First-principles data

CaO2 in C2/c, No. 15, +1% uniaxial strain along [010] by SOGGA11 → computed smallest direct gap 3.397 eV
CaIn4O8Sr in F-43m, No. 216 by r2SCAN+D3(BJ)-ATM → static dielectric constant 9.3
Ir2O8TaV in Immm, No. 71, +0.5% biaxial strain in the (001) plane by DFT (r2SCAN) → magnetic moment 0.04 μB/atom
TaZn3 in P4/mmm, No. 123 by DFT-PBEsol → volume 14.6 Å³/atom